We ran r²SCAN on hexagonal BaNi3Ge2 [P6_3/mmc] and found that its D(EF) is 0.54 per eV per atom. When BaAg4Ga2 [Cmmm] is calculated with r²SCAN, the volume-normalised absorption cross-section of a small spherical particle in water over 400–700 nm is 22 μm²/μm³ and the volume-normalised absorption cross-section of a small spherical particle in water over 700–1350 nm is 6.6 μm²/μm³.